Calculated properties

r2SCAN meta-GGA run on WC(20-23) twin GB (WC prototype) (remark: not checked against measurements) finished: separation energy = 5.58 J m-2
r2SCAN meta-GGA run on bcc-W(110)/fcc-Cu(111) interface at an interfacial F coverage of 7 atoms nm⁻², stacking from bottom to top, 14:18 coincidence cell, strain ≤ 1.3%, close-packed rows rotated by 6° from one crystal to the next (remark: this method missed its lab check; an idealized interface; the parted faces rebuild; a lower structure may exist) finished: W_sep,min = 1.89 J m-2
DFT (PBEsol) run on Σ13 (510)[001] symmetric tilt grain boundary in diamond-cubic C (remark: not checked against measurements; a lower structure may exist; the cut leaves faces that lie above the crystal's plain ones) finished: separation energy = 8.55 J m-2
DFT (PBEsol) run on asymmetric Σ3 (552)//(112) tilt boundary about [1-10] in BCC W (remark: not checked against measurements) finished: separation energy = 5.40 J m-2
RPBE run on the Σ49 (853)[-111] symmetric tilt grain boundary in fcc Rh (remark: not checked against measurements) finished: separation energy = 3.05 J m-2
r2SCAN meta-GGA run on the Σ19 (532)[-111] symmetric tilt grain boundary in bcc Fe (remark: not checked against measurements; r2SCAN probably overstates its magnetism; may depend on the cell's size) finished: separation energy = 4.20 J m-2
RPBE run on symmetric Σ9 [1-10] tilt grain boundary with (114) boundary plane in fcc Au (remark: not checked against measurements; a lower structure may exist; the work of separation may be too high; may not be converged; may depend on the cell's size) finished: separation energy = 1.08 J m-2
RPBE run on Σ97 (940)[001] symmetric tilt grain boundary in fcc Cu (remark: not checked against measurements) finished: separation energy = 1.93 J m-2
DFT (PBEsol) run on the (22-41)[1-100] symmetric tilt grain boundary in hcp Ti (remark: not checked against measurements; the work of separation may be too high; may not be converged; may depend on the cell's size) finished: separation energy = 3.79 J m-2
DFT (PBEsol) run on (21-34) twin boundary in Mg-type Re (remark: not checked against measurements) finished: separation energy = 6.13 J m-2
r2SCAN meta-GGA run on Ir2Si-terminated MnP-type IrSi(101) / 2.4 O atoms per nm² / Ir2Si-terminated MnP-type IrSi(101) junction, sequence from the lowest layer up, close-packed rows parallel, top and bottom leads aligned (remark: this method missed its lab check; an idealized interface; the parted faces rebuild) finished: W_sep,min = 3.33 J m-2
r2SCAN meta-GGA run on Σ5 (210)[001] symmetric tilt grain boundary in diamond-cubic Ge (remark: not checked against measurements) finished: separation energy = 2.04 J m-2